Crystal & Space group & System & Functional & Remark & Result \\
\hline
H3PO4-mediated Si–N bond cleavage in the Si(OH)2F-NHSiH3 cluster model of SiN_x in water & - & explicit solvation by 3 further H2O, 1 mol dm⁻³ etchant, by an associative mechanism & r2SCAN-D4/SMD//B3LYP-D4 & this method missed its lab check & Gibbs free energy of the reactant complex relative to the separated reactants at 25 °C 7.5 kJ/mol; ΔG‡(TS1) vs. separated reactants (Si–O formation, 25 °C) 26.4 kJ/mol; ΔG of the first intermediate (adduct) vs. separated reactants at 25 °C 13.9 kJ/mol; ΔG of TS2 vs. separated reactants (H transfer, 25 °C) 21.3 kJ/mol; relative free energy at 25 °C of the adduct formed as the second intermediate, with the sum of the isolated reactants set to zero -5.5 kJ/mol; Gibbs energy ΔG of the Si–N bond-breaking transition state TS3 at 25 °C referenced to infinitely separated reactants 13.1 kJ/mol \\
bare Ir(111) surface & - & Si atom (in C6H14NSi; bonded to N, and to 3 Ir of the surface) of reacted SiH3(NiPr2) (split into C6H14NSi (on Ir) and 3 × H (on Ir)), coverage 0.98 × 10¹⁴ cm⁻² & r2SCAN on r2SCAN+rVV10 geometries & other products may be lower & ground-state Bader charge of Si 2.15 e; atoms-in-molecules (AIM) charge on Si with the core vacancy present and its charge counted 1.03 e; core-hole-induced increase in the adsorbate's Bader electron count (overestimates CT) 1.93 \\
ferroelectric TaLiO3 & R3c, no. 161 & Mo on the Li site & HSE06 & a further charge may be stable & highest thermodynamically stable charge state 5 e; minimum stable charge state -1 e \\
solid Zn(tmeda)(OAc)2 & - & molecular crystal, space group C2/c, 2 formula units per primitive cell & r2SCAN+rVV10//rev-vdW-DF2 & the same calculation in rev-vdW-DF2 missed its lab check on differences between like compounds; the molecule's bonding changes as it leaves the crystal & sublimation energy excluding zero-point and thermal contributions 142.8 kJ/mol; ΔH_sub(298 K) estimated as ΔE_static − 2RT 137.8 kJ/mol \\
HCOOH adsorbed on bare β-Ga2O3(010) & - & coverage 0.73 per nm², reacted: split into CHO2 (on Ga) and H (on O), 1 O-H bond opened & HSE06-D3//r2SCAN+rVV10 & the surface is metastable, as it has a lower form; other products may be lower & reactive adsorption energy E_ads vs. gas-phase adsorbate (more negative = stronger binding) -3.25 eV \\
interstitial Cl in amorphous InGaZnO4 (cooled at 270 K/ps) & - & at a site where it rests at charge -1 as a chloride ion, with Cl bonded to Zn at 2.38 Å, Zn at 2.41 Å, In at 2.67 Å, Fermi level at the conduction band minimum, against ½Cl2 & HISS & a learned potential made the glass; not checked against measurements; one site in one model; includes a lasting rearrangement of the glass & energy of formation for charge state -1 -1.42 eV \\
TiN & Fm-3m, no. 225 & Pd diffusing by the vacancy mechanism, replacing nitrogen, with a nitrogen-site vacancy as its partner & r2SCAN & not checked against measurements; activation energies built on it missed their lab check & migration energy for three-dimensional diffusion 3.61 eV; peak energy of the highest impurity–vacancy exchange step, measured from the most strongly bound impurity–vacancy pair 1.66 eV \\
Si & - & Sb at a substitutional site complexed with an interstitial C atom, charge +2, spin 1/2, about Cs symmetry, nucleus: Si with 4 Si at 2.29 to 2.36 Å, 3.39 Å from the atom with the most spin, mean of 2 alike & HSE06 & the isotropic part lacks core polarization & isotropic HFCC of ²⁹Si -32.4 MHz; ²⁹Si dipolar hyperfine coupling T (A∥ = a_iso + 2T) -5.71 MHz \\
amorphous Si3N4 with surface densities of 4.3 NH2 and 4.3 NH per nm² & - & reaction [C2F3O2]* + MoO2Cl2 → Cl* + [C2F3O2]MoO2Cl at a full inhibitor layer of CF3COOH (bound by CF3COOH + NH2* → C2O2F3* + NH3; 3.4 per nm²), cell footprint 1.16 nm² & r2SCAN+rVV10 & one patch of a glass that a learned potential made; the slab has a lower form & Bader charge of the reacting Si atom at the transition state 3.07 e; Bader charge of the reacting O atom at the transition state -1.31 e; Bader charge of the reacting Mo atom at the transition state 2.53 e; Bader charge of the reacting Cl atom at the transition state -0.60 e \\
ideal flat Pd-terminated Pd2Si(11-20) surface in the Fe2P-type phase, free of adsorbates & - & surface termination: first layer 0.44 Å above second layer ((Pd)), primitive in-plane cell & PBEsol + Boltzmann transport & the same calculation in r2SCAN missed its lab check on pure metals & 1 − p, with p the Fuchs specularity parameter (0 for specular reflection) 0.172; one surface's contribution to (ρ − ρ_0)d in a thick film, averaged over all current directions 5.74 μΩ cm nm; one surface's contribution to (ρ − ρ_0)d in a thick film with current along [0001] 4.04 μΩ cm nm; one surface's contribution to (ρ − ρ_0)d in a thick film with current along [1-100] 7.44 μΩ cm nm; diffuse scattering fraction 1 - p before relaxation (0 for specular scattering) 0.222; Δρ·d per surface, thick-film limit, p = 0 33.28 μΩ cm nm \\
amorphous TiO2 film surface with an areal OH density of 4.1/nm² & - & reaction O-H* + MoO2(acac)2 → O-MoO2(acac)* + Hacac (MoO2(acac)2 = bis(acetylacetonato)dioxomolybdenum), cell footprint 1.46 nm² & rev-vdW-DF2//r2SCAN+rVV10 & r2SCAN+rVV10 missed its lab check on barriers; a lower path may exist; a lower, reacted state exists; one patch of a glass that a learned potential made; the saddle may be that of another motion & activation energy E_a referenced to the adsorbed state 0.83 eV \\
missing O atom with N added, near the boundary of amorphous HfO2 on amorphous In2O3 & - & distance from interface 1 into the amorphous In2O3: 6.5 Å & HISS & one site in one model; a lower structure may be missing; includes a wider rearrangement of the stack; not checked against measurements & reaction energy of passivation with N2 as the atomic reservoir, E_F at midgap of amorphous In2O3 (negative if exothermic) -1.97 eV; reaction energy of passivation by NH3 with release of 3/2 H2, Fermi level at midgap of amorphous In2O3 (negative = exothermic) -0.75 eV \\
MoO(NH3)* → Mo(NH3)* + O* on the Mo/N-terminated β-Mo2N(001) surface & - & - & optB88-vdW//rev-vdW-DF2 & the same calculation in rev-vdW-DF2 missed its lab check & activation energy (E_a) relative to the adsorbed reactant state 1.20 eV \\
vacuum-separated HfO2 (-101) slab containing 8 cation layers and constructed from the monoclinic structure (space group P21/c) & - & NH3 coverage of 1 per 35 Å² on each side & PBEsol on r2SCAN+rVV10 geometries & not checked against measurements; sensitive to the arrangement of H & abs(E_vac(top face) − E_vac(bottom face)) 0.70 eV \\
atomic Br adsorbed on clean Rh(111) & - & coverage of 1.01 × 10¹⁴ cm⁻² & vdW-DF2 & the same calculation in r2SCAN+rVV10 missed its lab check & energy of adsorption, negative when adsorption is favorable -2.82 eV; adsorption energy referenced to half a gas-phase Br2 molecule -1.77 eV \\
excess Ru atom in non-crystalline Ga2O3 & - & average of the lowest-energy sites of the cells & r2SCAN & not checked against measurements; a learned potential made the glass; an electronic state is unsure & trap level E_t − E_v (3+/+) 1.91 eV \\
carbon interstitial at the 40.5° asymmetric Σ23 grain boundary (5 -14 3)/(-5 -13 6) in body-centered cubic molybdenum & - & 82 sites prescreened with a machine-learned potential, this one at rank 25 from the most stable, 0.66 solute atoms per square nanometre & PBEsol & not checked against measurements & segregation energy vs. lowest-energy bulk site in Mo (E_seg < 0: bound) -1.60 eV \\
HCl adsorbed on Si-terminated CoSi2(111) precovered with 2.0 Co(Cp) per nm² & - & 1.49 nm² of surface per periodic cell & rev-vdW-DF2 & - & sum of net atomic Bader charges over the adsorbate -0.20 e; Δφ on adsorption 0.25 eV; highest harmonic vibrational frequency of the adsorbate 1521 cm-1 \\
gas-phase dissociation SnCl3(NMe2) → SnCl3 + NMe2 & - & - & r2SCAN-D4//ωB97X-D3(BJ) & not checked against measurements & BDE at 0 K 2.17 eV \\
am-Al2O3 with a surface OH concentration of 7.2 per nm² & - & Nb atom (bonded to 5 Cl, and to O of the surface) of intact adsorbed NbCl5, coverage 0.90 × 10¹⁴ cm⁻² & PBEsol ΔSCF on r2SCAN+rVV10 geometries & not checked against measurements; one small patch, and a learned potential made the glass; the surface is metastable, as it has a lower form; less sure, as electrons probably drifted into a level that the hole pulls down; less sure for a transition metal in a compound & Nb 3d5/2 binding energy shift relative to Nb bonded to 5 Cl in gas-phase NbCl5 -1.77 eV \\
zinc-blende InP & F-43m & vacancy of In, charge -1, spin 1, about C2v symmetry, nucleus: In with 4 P at 2.55 to 2.57 Å, 2.56 Å from the atom with the most spin, mean of 6 alike & r2SCAN on HSE06 geometries & a lower, rearranged state exists; the ground state is unsure; the isotropic part lacks core polarization; in a test radical the isotropic part was over 25% off the all-electron value & A_iso(¹¹⁵In) -43.5 MHz; anisotropic ¹¹⁵In hyperfine interaction constant b (A∥ = a + 2b) 0.89 MHz \\
subsurface interstitial N under the ferromagnetic Co(0001) surface & - & 2.1 N atoms/nm², most stable site 2.15 to 4.3 Å deep & rev-vdW-DF2 & - & z(N) − z(top atoms of clean surface) -2.91 angstrom; closest nitrogen–cobalt contact distance 1.84 angstrom; atoms-in-molecules (AIM) charge of nitrogen -1.06 e; change in the slab's magnetic moment -1.6 μB \\
reaction Rh(CO)(PF3)⁺(g) → Rh(PF3)⁺(g) + CO(g) & - & - & ωB97M-V//ωB97X-D3(BJ) & not checked against measurements; unsure, as CCSD(T) disagrees & reaction energy for dissociation at 0 K 1.41 eV \\
wurtzite GaN & P63mc & Hg on Ga's site, in the growth that favours it most, with chemical potentials relative to the elements of 0 eV for Hg and -0.27 eV for Ga & r2SCAN with HSE06 band edges & not converged with the cell's size; the defect may not keep this charge in a larger cell; not checked against measurements & defect formation energy of the +1 charge state for E_F at the valence band edge 5.42 eV \\
gaseous ZnCl2(OH2) & - & name: aquadichlorozinc & binary-encounter-Bethe (BEB) theory on Hartree-Fock orbitals with an ωB97M-V threshold & not checked against measurements & total electron-impact ionization cross section at the peak 11.2 Å²; electron energy at which the ionization cross section peaks 76 eV \\
adsorbed OOH on Pt(111) & - & - & rev-vdW-DF2 & some starts fell apart, so it may be short-lived & shortest O-Pt distance (adsorbate O, surface Pt) 2.00 angstrom; intra-adsorbate O–O bond length 1.49 angstrom; d_O–H of the adsorbed species 0.99 angstrom \\
alpha-Bi2Te3 & - & Cr on the Bi site & HSE06 & - & nearest-neighbour Cr–Te distance, charge state 0 2.80 angstrom; magnitude of the Cr displacement from its lattice site for defect charge 0 0.32 angstrom; nearest-neighbour Cr–Te distance, charge state -1 2.85 angstrom; magnitude of the Cr displacement from its lattice site for defect charge -1 0.21 angstrom \\
methylated amorphous SiO2 (a model of SiOCH), with 2.8 Si-CH3 and 1.4 OH per nm², carrying the product of O-H* + Ru(cymene)(chd) → O-Ru(cymene)(chd·H)* & - & reaction Ru(cymene)(chd·H)* + H2 → RuH(cymene)(chd·H)* + H* (with that H on an atom that held the fragment), cell footprint 1.45 nm² & ωB97M-V//r2SCAN+rVV10 & not checked against measurements; a product has no bond to the surface, and might desorb; one patch of a glass that a learned potential made; other bonds change too; the slab may have a lower form & final-state energy with products adsorbed, relative to reactants at infinite separation -0.58 eV \\
polar orthorhombic (Pca2_1) Hf0.5Zr0.5O2, V on 12.5% of cation sites, compensating cation vacancies on 3.12% of cation sites & - & relaxed lattice parameters and positions (zero stress), one Zr14Hf13V4O64 SQS, no configurational averaging & r2SCAN+rVV10 & - & density (ρ) 7.470 g/cm³; effective polar phonon frequency 248 cm-1 \\
Cu2O(100) with 5.6 bridging OH/nm² (model of native copper oxide) & - & methoxo(methyl)bis(methylcyclopentadienyl)hafnium adsorbed, cell footprint 1.43 nm² & r2SCAN+rVV10 & - & shortest O–H distance between the molecule and the surface (O in the molecule, H in the surface) 2.03 angstrom; Bader charge of the adsorbate 0.01 e \\
surface step SiF* + H* → HF* + Si* over Si-terminated MoSi2(112) (tetragonal phase) & - & - & harmonic transition-state theory on optB88-vdW//rev-vdW-DF2 & the same calculation in rev-vdW-DF2 missed its lab check on barriers; the surface itself rearranges & log10 of the site-normalized forward rate constant in s⁻¹ at unit coverages, 200 °C -7.6; log10 of the site-normalized forward rate constant in s⁻¹ at unit coverages, 300 °C -3.9; log10 of the site-normalized forward rate constant in s⁻¹ at unit coverages, 400 °C -1.3 \\
gas-phase dissociative electron attachment e⁻ + cyclohexene → C6H9 (SMILES [CH]1C=CCCC1) + H⁻ & - & - & r2SCAN-D4//ωB97X-D3(BJ) & not checked against measurements & minimum energy thermochemically required for the reaction at 0 K 2.56 eV \\